At the WC level, Zr2NbSi2 in P4/mbm shows a density of states within about 0.2 eV of the Fermi energy of 0.421 states/eV per atom.
According to DFT (PBEsol), CuGePSe in R3m has a calculated band gap of 0.00 eV.
At the r2SCAN meta-GGA level, K2PdHg2Cl8 in C2/m (+1.5% isotropic strain within the (100) plane) (remark: doubtful) shows a harmonic mean of the directional hole effective masses of 4.456 m_0.
According to LDA+SOC, MgLa4Ag2Zn in R-3m ([0001] axis strained by +1%, remaining dimensions unchanged) has a density of states within about 0.2 eV of the Fermi energy of 1.191 states/eV per atom.
At the r2SCAN+D3(BJ) level, InGaAlSe3 in Cm shows an average nearest-neighbor distance at the 3-coordinate Se site of 2.527 Å.
At the r2SCAN meta-GGA level, Y4CoCuS2 in Amm2 shows a density of states within about 0.2 eV of the Fermi energy of 0.626 states/eV per atom.
At the SOGGA level, BaTl2Se2O8 in R-3m shows a mean atomic volume of 16.6 Å^3/atom.
According to HSE06 hybrid DFT, Y2Mo2O7 in Fd-3m (at 15 GPa) has a maximum atom-resolved spin moment of 1.779 Bohr magnetons.
According to DFT (PBEsol), Y4CdAuZn2 in Pmm2 ((100) biaxial strain, ε_∥ = +2.25%, ε_⊥ = 0) has a density of states within about 0.2 eV of the Fermi energy of 0.904 states/eV per atom, an energy difference ΔE with respect to the unstrained lattice of 10.25 meV atom⁻¹ and a mean biaxial stress (tension positive) of 3.227 GPa.
According to DFT-LDA, CoPt6Sn in P4/mmm (+2% isotropic strain within the (001) plane) has a density of states within about 0.2 eV of the Fermi energy of 1.318 states/eV per atom, a spin polarisation of the electronic states near the Fermi level of -41.59 % and a maximum atom-resolved spin moment of 2.091 Bohr magnetons.
According to HSE06 hybrid DFT, BaEuCu2Se2F2 in P4mm (remark: doubtful) has a calculated band gap of 2.03 eV.
According to mBEEF, FeAu in P4/mmm has a magnetic moment per atom of 1.55 μ_B/atom.
At the DFT-LDA level, FeNi2Se4 in C2/m (spins 120° spiral) (remark: doubtful: it includes the strain energy of another functional's geometry) shows a ΔE vs. the FM-start solution of 1.160 meV per Fe atom.
According to r2SCAN meta-GGA, Cs2TaBr6 in Fm-3m has a formation enthalpy of -1.66 eV/atom.
At the PET-MAD-S 1.6 (machine-learned potential) level, KNa2Bi in Pmmn shows a mean atomic volume of 35.2 Å^3/atom.
At the GAM level, Cs5AgO2Te in P4/mmm (remark: doubtful) shows a harmonic mean of the directional hole effective masses of 1.875 m_0.